At the r²SCAN level, a LiTiCoSi(110) slab [F-43m] (remark: on (110), nearest to Li and Ti) shows a barrier to splitting gaseous H2 in r2SCAN of 0.046 eV.

According to r²SCAN, a Fe8Ga(110) slab [I4/mmm] (remark: on the Fe side of (110), with the saddle 0.31 eV below the gas) has a barrier to splitting gaseous H2 in r2SCAN of 0 eV.

At the r²SCAN level, a Sr5YO6(001) slab [C2/m] (remark: on (001), nearest to O and Sr) shows a barrier to splitting gaseous H2 in r2SCAN of 0.19 eV and a transition-state energy for splitting H2 in r2SCAN of 0.19 eV.

At the r²SCAN level, a Zn3BeSe4(100) slab [P-43m] (remark: on (100), next to Se and Zn) shows a barrier to splitting gaseous H2 in r2SCAN of 0.99 eV, an energy of H2's fragments side by side in r2SCAN of 0.59 eV and a transition-state energy for splitting H2 in r2SCAN of 0.99 eV.